First-principles data

We ran PBEsol ΔSCF on r²SCAN geometries on Sn on Hf's site next to interstitial O in monoclinic HfO2 in P21/c (charge 0, on the O site with 3 Hf at 2.04 to 2.14 Å, atom: Sn with 7 O at 2.04 to 2.23 Å, part of the defect) (remark: such values missed their lab check, which had only other elements) and found that its Sn 3d core-level binding energy shift relative to substitutional Sn on the Hf site in charge state 0 is 0.14 eV.
We ran DFT-r2SCAN on Zr on W's site in W in Im-3m (remark: the same calculation in PBEsol missed its lab check) and found that its defect relaxation volume is 4.2 Å^3, its slope of the defect formation energy versus biaxial strain in the (110) plane (tensile positive) is -100 meV/% and its formation energy change per unit tensile strain under [100] uniaxial stress is -39 meV/%.
When Ga on Si's site in α-quartz SiO2 in P3221 (in its lowest form at each charge) is calculated with DFT-HSE06 (remark: not checked against measurements), the acceptor ionization energy (0/−) is 1.38 eV, the rate of change with pressure of ET − EV for the (0/-1) level is 0 meV/GPa and the pressure coefficient of the (0/-1) transition level relative to the conduction band, as depth below the CBM is 105 meV/GPa.
When an isolated slab of 6 cation layers cleaved from bulk rutile TiO₂ (P42/mnm) along the (101) plane (2×1 slab, coverage of 3 H₂O per 50 Å² on each face) is calculated with one-shot HSE06 on r²SCAN+rVV10 orbitals and geometries (remark: not checked against measurements; sensitive to the arrangement of H; one-shot gaps come out too wide in this compound; the k-mesh can miss a band edge), the electron affinity (EA) from the bulk conduction band minimum, higher-vacuum-level face is 3.13 eV and the electron affinity measured from the bulk EC to the lower of the two surface vacuum levels is 3.05 eV.
When V_O defect in amorphous In-Ga-Zn oxide, In/Ga/Zn = 5/1/6 (simulation cell of 162 atoms, sample ID 3) is calculated with HSE06 (relaxed in HSE06) (remark: a learned potential made the glass; not checked against measurements; the highest saddle's energy is only estimated; corrected for the glass's own relaxation), the percolation threshold energy for long-range hopping above the most stable site, charge state +2 is 1.41 eV.
We ran transition-state theory on ωB97M-V on the gas-phase reaction Hf(vinyl)4 → HfH(vinyl)3 + C2H2 (remark: not checked against measurements; the saddle lies below the separated products) and found that its log10 k_uni (s⁻¹) in the high-pressure limit at 200 °C is -6.2, its log10 k_uni (s⁻¹) in the high-pressure limit at 300 °C is -2.8 and its log10 k_uni (s⁻¹) in the high-pressure limit at 400 °C is -0.4.
When an In atom (bonded to 6 O; to 5 O without the defect; 2.58 Å from the defect) at interstitial H (charge +1; as a hydroxyl; nearest metals Zn at 2.5 Å, Zn at 2.5 Å, In at 2.6 Å, Zn at 2.7 Å and Ga at 3.1 Å) in amorphous InGaZnO4 is calculated with LAK on r²SCAN geometries (remark: such values missed their lab check, which had only other elements; a learned potential made the glass; includes a lasting rearrangement of the glass), the ¹¹⁵In C_Q is -131 MHz.
We ran DFT-r2SCAN on an O atom (bonded to 2 In and 1 Ga; 3.51 Å from the defect) at an O vacancy (charge +2; the missing O was bonded to 4 In; nearest metals In at 2.1 Å, In at 2.5 Å, In at 2.6 Å, In at 2.7 Å and Zn at 3.6 Å) in amorphous In-Ga-Zn oxide (In:Ga:Zn = 2:1:1) (remark: such values missed their lab check; a learned potential made the glass) and found that its ¹⁷O quadrupole coupling constant (C_Q) is 3.69 MHz and its quadrupole asymmetry parameter η is 0.39.